## AgCuMgPd in F-43m
DFT (r2SCAN) results
bare conduction-electron plasma energy E_p: 8.11 eV
Q_LSP (−ε′/ε″) at 633 nm: 1.5
solar-weighted absorptance of an optically thick sample: 21 %
daylight transmittance of a 10 nm film: 46 %
interband ε_2 averaged over 800–2500 nm: 5.0